Q: What does HSE06 give for a defect pair of hafnium substituting for aluminum and hafnium substituting for aluminum in AlN (aluminium nitride) (charge 0, spin 1, about Cs symmetry, nucleus: N with 3 Al at 1.84 to 1.88 Å and 1 Hf at 2.05 Å, 2.05 Å from the atom with the most spin, mean of 2 alike) (remark: the ground state is unsure)?
A: The a_iso(¹⁴N) is 4.52 MHz, the ¹⁴N dipolar HFCC A_dip (A∥ = A_iso + 2A_dip) is 0.98 MHz, the ¹⁴N NQCC is -1.08 MHz, the asymmetry of the EFG tensor is 0.59, the spin-up minus spin-down electron count in the atom's Voronoi cell is 0.065 electrons and the integrated s spin density inside the atomic PAW sphere is 0.003 electrons.

Q: What does PBEsol on HSE06 geometries give for bismuth substituting for silicon in sinoite (disilicon dinitride oxide) (charge 0, spin 1/2, about C1 symmetry, nucleus: N with 2 Si at 1.70 to 1.71 Å and 1 Bi at 2.10 Å, 3.35 Å from the atom with the most spin)?
A: The a_iso(¹⁴N) is 17.5 MHz, the ¹⁴N dipolar HFCC A_dip (A∥ = A_iso + 2A_dip) is 4.64 MHz, the ¹⁴N NQCC is -2.35 MHz and the spin-up minus spin-down electron count in the atom's Voronoi cell is 0.087 electrons.

Q: What does PBEsol on HSE06 geometries give for iron substituting for boron in c-boron nitride (charge 0, spin 5/2, about Td symmetry, nucleus: N with 4 B at 1.54 to 1.57 Å, 3.98 Å from the atom with the most spin, mean of 12 alike)?
A: The a_iso(¹⁴N) is 0.99 MHz, the ¹⁴N dipolar HFCC A_dip (A∥ = A_iso + 2A_dip) is 0.25 MHz, the ¹⁴N NQCC is -0.30 MHz and the spin-up minus spin-down electron count in the atom's Voronoi cell is 0.015 electrons.

Q: What does r2SCAN on HSE06 geometries give for strontium substituting for gallium in GaN (gallium mononitride) (charge 0, spin 1/2, about Cs symmetry, nucleus: N with 4 Ga at 1.92 to 1.96 Å, 2.82 Å from the atom with the most spin, mean of 2 alike) (remark: in a test radical the isotropic part was over 25% off the all-electron value)?
A: The a_iso(¹⁴N) is 4.69 MHz and the ¹⁴N dipolar HFCC A_dip (A∥ = A_iso + 2A_dip) is 3.19 MHz.

Task: estimate the PBEsol on HSE06 geometries result for Hg on Si's site in β-Si3N4 (space group P63/m) (charge +1, spin 3/2, about C1 symmetry, nucleus: N with 2 Si at 1.71 Å and 1 Hg at 2.15 Å, 3.19 Å from the atom with the most spin) (remark: the ground state is unsure).
Answer: a_iso(¹⁴N) 4.92 MHz, ¹⁴N dipolar HFCC A_dip (A∥ = A_iso + 2A_dip) 5.67 MHz, ¹⁴N NQCC 2.21 MHz and spin-up minus spin-down electron count in the atom's Voronoi cell 0.416 electrons

Q: What does PBEsol on HSE06 geometries give for a defect pair of an oxygen vacancy and nitrogen substituting for oxygen in MgO (magnesium monoxide) (charge 0, spin 1/2, about C2v symmetry, nucleus: N with 6 Mg at 2.04 to 2.09 Å, part of the defect, 4.74 Å from the atom with the most spin)?
A: The a_iso(¹⁴N) is 7.21 MHz, the ¹⁴N dipolar HFCC A_dip (A∥ = A_iso + 2A_dip) is 2.89 MHz, the ¹⁴N NQCC is 0.89 MHz and the spin-up minus spin-down electron count in the atom's Voronoi cell is 0.058 electrons.

Task: estimate the HSE06 result for a defect pair of nitrogen substituting for oxygen and indium substituting for hafnium in monoclinic hafnium(IV) oxide (charge +1, spin 1/2, on the O site with 3 Hf at a mean 2.08 Å, about C1 symmetry, nucleus: N with 1 O at 1.39 Å and 2 Hf at 2.14 to 2.25 Å, part of the defect and with the most spin).
Answer: a_iso(¹⁴N) 33.2 MHz, ¹⁴N dipolar HFCC A_dip (A∥ = A_iso + 2A_dip) 40.5 MHz, ¹⁴N NQCC -7.14 MHz, asymmetry of the EFG tensor 0.52, spin-up minus spin-down electron count in the atom's Voronoi cell 0.785 electrons and integrated s spin density inside the atomic PAW sphere 0.022 electrons

Q: What does DD-PBE0 on HSE06 geometries give for a defect pair of silicon on a lattice site and nitrogen on a lattice site in cubic diamond (carbon) (charge 0, spin 1/2, about Cs symmetry, nucleus: N with 2 C at 1.44 Å and 1 Si at 1.65 Å, part of the defect, 2.04 Å from the atom with the most spin)?
A: The a_iso(¹⁴N) is 89.9 MHz, the ¹⁴N dipolar HFCC A_dip (A∥ = A_iso + 2A_dip) is 10.2 MHz and the spin-up minus spin-down electron count in the atom's Voronoi cell is 0.181 electrons.

Q: What does r2SCAN on HSE06 geometries give for a defect pair of nitrogen substituting for oxygen and aluminum substituting for lanthanum in hexagonal lanthanum sesquioxide (charge +2, spin 1/2, on the O site with 4 La at a mean 2.39 Å, about C1 symmetry, nucleus: N with 1 O at 1.37 Å, 1 Al at 1.94 Å and 2 La at 2.65 to 2.88 Å, part of the defect and with the most spin) (remark: in a test radical the isotropic part was over 25% off the all-electron value)?
A: The a_iso(¹⁴N) is 47.1 MHz and the ¹⁴N dipolar HFCC A_dip (A∥ = A_iso + 2A_dip) is 34.4 MHz.

Q: What does HSE06 give for a defect pair of nitrogen substituting for carbon and magnesium substituting for silicon in 4H-carborundum (4H polytype, charge +1, spin 1, on the hexagonal site of C and the quasi-cubic site of Si, about Cs symmetry, nucleus: N with 3 Si at 1.83 Å and 1 Mg at 2.04 Å, part of the defect, 3.48 Å from the atom with the most spin)?
A: The a_iso(¹⁴N) is -0.56 MHz, the ¹⁴N dipolar HFCC A_dip (A∥ = A_iso + 2A_dip) is -0.14 MHz, the ¹⁴N NQCC is -2.19 MHz, the asymmetry of the EFG tensor is 0.07, the spin-up minus spin-down electron count in the atom's Voronoi cell is 0.005 electrons and the integrated p spin density inside the atomic PAW sphere is 0.004 electrons.

Task: estimate the r2SCAN on HSE06 geometries result for a defect pair of nitrogen substituting for oxygen and fluorine substituting for oxygen in zircon-type hafnium(IV) silicate (charge -1, spin 1/2, about Cs symmetry, nucleus: N with 1 Si at 1.63 Å and 2 Hf at 2.06 to 2.08 Å, part of the defect, 1.63 Å from the atom with the most spin) (remark: this charge is never the stable one; in a test radical the isotropic part was over 25% off the all-electron value).
Answer: a_iso(¹⁴N) 22.5 MHz and ¹⁴N dipolar HFCC A_dip (A∥ = A_iso + 2A_dip) 3.82 MHz

Q: What does PBEsol on HSE06 geometries give for a defect pair of nitrogen substituting for oxygen and gallium substituting for zirconium in m-zirconium(IV) oxide (charge +3, spin 1/2, on the O site with 3 Zr at a mean 2.09 Å, about C1 symmetry, nucleus: N with 2 O at 1.29 to 1.35 Å, 1 Ga at 1.94 Å and 1 Zr at 2.79 Å, part of the defect and with the most spin)?
A: The a_iso(¹⁴N) is 27.0 MHz, the ¹⁴N dipolar HFCC A_dip (A∥ = A_iso + 2A_dip) is 27.5 MHz, the ¹⁴N NQCC is 4.34 MHz and the spin-up minus spin-down electron count in the atom's Voronoi cell is 0.471 electrons.

Task: estimate the PBEsol on HSE06 geometries result for N on O's site in ZrSiO4 (space group I41/amd) (charge +3, spin 1, about C1 symmetry, nucleus: N with 1 O at 1.29 Å and 2 Zr at 2.54 to 2.89 Å, part of the defect and with the most spin) (remark: this charge is never the stable one; a lower, rearranged state exists).
Answer: a_iso(¹⁴N) 19.8 MHz, ¹⁴N dipolar HFCC A_dip (A∥ = A_iso + 2A_dip) -19.6 MHz, ¹⁴N NQCC 2.66 MHz and spin-up minus spin-down electron count in the atom's Voronoi cell 1.388 electrons